When orthorhombic Pd2In in Pnma (r2SCAN structure, axes b < a < c) is calculated with DFT-PBEsol, the average Fermi velocity is 6.62 ×10⁵ m/s. When the gas-phase dissociative ionization e⁻ + AlMe(dmae) → AlMe⁺ + dmae + 2 e⁻ (dmae: 2-dimethylaminoethoxo) is calculated with ωB97M-V//ωB97X-D3(BJ) (remark: not checked against measurements), the minimum energy thermochemically required for the reaction at 0 K is 11.61 eV. When an O atom (bonded to 4 In and 1 Ga at 1.93 to 2.56 Å) in amorphous indium-gallium oxide (2:1 In:Ga) (defect-free, quenched sample 2) is calculated with DFT-r2SCAN (remark: such values missed their lab check; a learned potential made the glass; the sign means little, as η is near 1), the nuclear quadrupole coupling constant C_Q of ¹⁷O is -0.71 MHz and the EFG asymmetry parameter η is 0.94. We ran r²SCAN + Boltzmann transport with a constant mean free path on tetragonal Pd5CdP in P4/mmm (r2SCAN structure) (remark: this method missed its lab check; the mean Hall coefficient's sign depends on the scattering that is assumed) and found that its ordinary Hall effect (OHE) coefficient in a weak a-axis magnetic field at 295 K (negative for electrons) is 3.57 ×10⁻¹⁰ m³/C, its low-field ordinary Hall coefficient RH at 295 K for B ∥ c is -0.213 ×10⁻¹⁰ m³/C and its orientation-averaged normal Hall coefficient at 295 K (low field, negative for n-type conduction) is 2.31 ×10⁻¹⁰ m³/C. We ran PBE0-D3(BJ)//ωB97X-D3(BJ) on the gas-phase dissociative ionization e⁻ + Ir(CO)(NO) → Ir(CO) + NO⁺ + 2 e⁻ (remark: not checked against measurements) and found that its minimum energy thermochemically required for the reaction at 0 K is 12.16 eV. When the gas-phase reaction Si3H8 + H2O → SiH2(SiH3)(OH) + SiH4 is calculated with PBE0-D3(BJ), the absolute wavenumber of the transition state's imaginary normal mode is 429 1/cm, the d(O-H) of the breaking bond in the transition state is 1.051 angstrom, the internuclear distance of the partially broken Si-Si bond in the activated complex is 2.855 angstrom, the Si-H distance of the forming bond at the TS is 2.113 angstrom and the Si-O distance of the forming bond at the TS is 1.852 angstrom. When the reaction RuO4 → RuO4* (in which the surface's Si-N bond parts) at a full inhibitor layer of acetic acid (bound by AcOH + NH2* → C2H3O2* + NH3; 4.3 per nm²), less one molecule per cell, on amorphous Si3N4 with 4.3 NH2 and 4.3 NH per nm² (1.16 nm² cell) is calculated with optB88-vdW//r²SCAN+rVV10 (remark: not checked against measurements; from a constrained structure, not a true saddle; its edge-sharing tetrahedra may be unusually reactive; one patch of a glass that a learned potential made; other bonds change too; the slab has a lower form; the true top may be higher), the TS energy relative to separated reactants is 1.09 eV, the transition-state energy relative to the adsorbed state is 1.84 eV and the ΔE‡ shift of the TS level by the inhibitor (inhibited − uninhibited, best site on each) is 0.90 eV. When the reaction RuO4 → RuO4* (between the inhibitors) at a full inhibitor layer of butanoic acid (bound by nPrCOOH → C4H7O2* + ½ H2; 6.1 per nm²) on bare Cu(111) (1.48 nm² cell, gas at 10 Pa) is calculated with transition-state theory on r²SCAN+rVV10 (remark: not checked against measurements; from a constrained structure, not a true saddle; the adsorbed precursor is ionized, so this holds only at about one per cell; the inhibitors move aside, over an unknown barrier; the top may be a constrained point on the way into the layer; with estimated vibrations), the log10 of the forward prefactor in s⁻¹ at 250 °C, with the adsorbed state as the initial state is 12.1 and the base-10 logarithm of the unimolecular rate constant from the adsorbed state in s⁻¹ at 250 °C is -3.5. We ran HSE06 on r²SCAN geometries on ZnO (P63mc) at a doping level of 1.2×10²¹ cm⁻³ (2.78% substitution of Zn by Ti) (periodic array of neutral dopants, at the undoped r2SCAN lattice, no spin-orbit coupling) (remark: this method missed its lab check) and found that its EF − E_VBM is 3.980 eV, its optical band gap widening is 1.678 eV, its m*e,opt is 0.535 m0 and its plasma energy Ep without background dielectric screening is 2.46 eV. When the reaction CpH* → (Cp)* + H* on N/Ti-terminated TiN(100) is calculated with RPBE//rev-vdW-DF2 (remark: not checked against measurements), the ΔE of reaction with adsorbates at infinite separation is -0.14 eV. When the elementary step Co(CH2CHCH2)(CO)3* + * → Co(CO)3* + CH2CHCH2* on Si-terminated CoSi2(111) is calculated with rev-vdW-DF2 (remark: this method missed its lab check; DFT didn't follow the whole path), the TS energy vs. gas-phase reactant is 0.31 eV. We ran r²SCAN+rVV10 on Si on S's site in wurtzite CdS in P63mc (remark: this charge state isn't settled) and found that its Bader charge of the Si atom in charge state 0 is -0.24 e. We ran RPBE on rescaled r²SCAN geometries on a self-supporting film (orientation (111), thickness 1.69 nm) of cubic PtAl in P213 (24 atomic layers, unlike faces with the top one Pt-terminated and cut 0.87 Å above the next Al layer, 300 K, current along [10-1]) (remark: not checked against measurements) and found that its ballistic conductance per unit width at E − EF = -0.2 eV is 4.27 G₀/nm, its ballistic conductance per unit width at E − EF = -0.1 eV is 5.14 G₀/nm, its ballistic conductance per unit width at E − EF = +0.1 eV is 4.12 G₀/nm and its ballistic conductance per unit width at E − EF = +0.2 eV is 4.03 G₀/nm. When gaseous BF3⁺ (doublet, cation of: boron trifluoride) is calculated with ωB97X-D3(BJ), the ω_harm (mode 1 of 6, numbered by increasing wavenumber) is 374 1/cm, the ω_harm (mode 2 of 6, numbered by increasing wavenumber) is 404 1/cm, the ω_harm (mode 3 of 6, numbered by increasing wavenumber) is 525 1/cm, the ω_harm (mode 4 of 6, numbered by increasing wavenumber) is 673 1/cm, the ω_harm (mode 5 of 6, numbered by increasing wavenumber) is 863 1/cm and the ω_harm (mode 6 of 6, numbered by increasing wavenumber) is 1719 1/cm. We ran DFT-PBEsol on wurtzite Al0.75Sc0.25N alloyed with Ca and Zr at 8.33% and 8.33% of the cation sites, respectively (stress-free, one quasi-random Al28Sc12Zr4Ca4N48 cell, single domain) (remark: not checked against measurements) and found that its stiffness tensor element c11 is 260 GPa, its stiffness tensor element c12 is 145 GPa, its stiffness tensor element c13 is 128 GPa, its stiffness tensor element c33 is 164 GPa and its stiffness tensor element c44 is 89 GPa. When the initial uptake of pentakis(dimethylamido)tantalum with no inhibitor on bare W(110) vs. methylated amorphous SiO2 standing in for SiOCH, σ(Si-CH3) = 2.8 nm⁻², σ(OH) = 1.4 nm⁻² (precursor at 10 Pa) is calculated with transition-state theory on r²SCAN+rVV10 (no better than guessing on published processes) (remark: this method missed its lab check on sticking probabilities; first steps on ideal surfaces, not a film's selectivity; one patch of a glass that a learned potential made; the slab may have a lower form; this approach missed its lab check on selectivity; uptake on W(110) may be too high), the orders of magnitude by which uptake on W(110) is faster than on SiOCH at 150 °C is 0.0, the orders of magnitude by which uptake on W(110) is faster than on SiOCH at 250 °C is 0.0 and the orders of magnitude by which uptake on W(110) is faster than on SiOCH at 350 °C is 0.0. We ran PBE0-D3(BJ) on the gas-phase reaction SiH3(NMe2) + HF → SiH3F + HNMe2 (remark: not checked against measurements) and found that its reaction enthalpy at 298 K is -70.4 kJ/mol and its reaction entropy at a temperature of 298 K and a pressure of 1 bar is 10 J/(mol K). We ran r²SCAN molecular dynamics on one impact of a neutral 15 eV Ar atom on rearranged form of amorphous SiO2 with F (incident along the normal, aimed at a point 0.1 Å from the middle of the widest gap between the top atoms, on a line that passes 1.84 Å from F 0.5 Å below the top and 1.56 Å from O 1.2 Å below the top, slab at 0 K) (remark: not checked against measurements; the total energy wasn't well conserved; one trajectory, not a mean; a learned potential made the glass) and found that its kinetic energy of the reflected argon atom is 0.40 eV and its E_out/Ein for reflected Ar is 2.6 %. When the gas-phase dissociative electron attachment e⁻ + PbCl3 → PbCl2 + Cl⁻ is calculated with r²SCAN-D4//ωB97X-D3(BJ) (remark: not checked against measurements), the minimum energy thermochemically required for the reaction at 0 K is -2.29 eV. We ran r²SCAN+rVV10 on r²SCAN geometries on one impact of a neutral 8 eV He atom on W(100) without adsorbates (incident along the normal, on a line that passes 0.42 Å from W at the top and 1.76 Å from W 1.5 Å below the top, slab at 0 K, at the moment of the greatest force on the projectile) (remark: not checked against measurements; one trajectory, not a mean) and found that its P.E. w.r.t. the resting slab and a non-interacting projectile is 7.30 eV. When gaseous Ag(PMe3) (name: (trimethylphosphine)silver) is calculated with PBE0-D3(BJ)//ωB97X-D3(BJ) (remark: not checked against measurements), the vertical ionization energy is 5.18 eV, the adiabatic ionization energy is 5.10 eV, the EA_vert is 0.04 eV, the adiabatic electron affinity (AEA) with the anion as a loose complex of fragments is 0.87 eV and the negative-ion vertical detachment energy (ion made up of loosely held fragments) is 1.31 eV. We ran ωB97M-V/SMD//B3LYP-D4 with 12 explicit outer waters on the aqueous equilibrium [Ga(HO2)(H2O)5]²⁺ ⇌ [Ga(HO2)(OH)(H2O)4]⁺ + H⁺ (ligand, in any protonation state: peroxide) (remark: this method missed its lab check; the method's mean absolute error on like measurements is 1.6 log units) and found that its acid dissociation constant (pKa) at 25 °C is 5.7 and its standard free energy of reaction (ΔG°_r, 25 °C) is 32.8 kJ/mol. When a Si dangling bond (backed by three O) (charge +1; 4.3 Å into the amorphous SiO2 from the interface at the Si face (0001) of 4H-SiC; nearest its centre are Si at 0.0 Å, O at 1.6 Å and O at 1.6 Å) in a stack of SiO2/4H-SiC (polar faces) is calculated with PBEsol on HSE06 geometries (remark: atoms' shifts narrowly missed their lab check; one small model of the interface), the initial-state Si 2p XPS shift produced by the defect at a single atomic site 0.0 Å from its center is 2.26 eV, the defect-induced O 1s core-level binding energy shift (initial-state approximation, single atom at 1.6 Å from the defect centre, lower-valued of 2 groups there) is 1.41 eV, the defect-induced initial-state O 1s binding-energy shift averaged over 2 atoms 1.6 Å from the defect center (higher-valued of 2 site types at that distance) is 1.72 eV, the initial-state O 1s XPS shift produced by the defect at a single atomic site 1.8 Å from its center is 2.93 eV, the initial-state Si 2p XPS shift produced by the defect at a single atomic site 2.4 Å from its center is 1.94 eV and the initial-state Si 2p XPS shift produced by the defect at a single atomic site 2.9 Å from its center is 0.70 eV. When the Al_Si–V_O pair in sinoite (disilicon dinitride oxide) (charge 0, spin 1/2, about C1 symmetry, nucleus: N with 3 Si at 1.71 to 1.74 Å, 1.71 Å from the atom with the most spin, the 3rd highest in isotropic coupling's size of 3 such) is calculated with r²SCAN on HSE06 geometries (remark: this charge is never the stable one; in a test radical the isotropic part was over 25% off the all-electron value), the isotropic hyperfine parameter A_iso of ¹⁴N is 19.4 MHz and the dipolar hyperfine coupling T of ¹⁴N (A∥ = A_iso + 2T) is 3.90 MHz.